GFN1-xTB (tight binding) gives ordered WS0.25Se1.75 (P3m1, #156) (-1.2% (0001) biaxial strain) an elastic strain energy of 3.508 meV/atom and an average in-plane normal stress (+ tensile, − compressive) of -2.586 GPa.
SCAN gives ZrSnS4 (P2/m) (remark: doubtful: it includes the strain energy of another functional's geometry) a formation enthalpy of -1.1 eV atom⁻¹.
DFT-PBE predicts that MgSnTa2O8 (Amm2, #38) ((010)-plane biaxial strain: +1%, cell clamped out of plane) has a hole effective mass mh* harmonically averaged over directions of 1.555 mₑ, an elastic strain energy of 1.440 meV/atom and an average in-plane normal stress (+ tensile, − compressive) of 1.825 GPa.
PET-OMat-S+D3(BJ) (machine-learned potential) gives chalcopyrite CuAlS2 (I-42d, #122) (under uniaxial strain of +2% in the [001] direction) an elastic strain energy of 1.287 meV/atom and a uniaxial stress σ (positive in tension) of 1.171 GPa.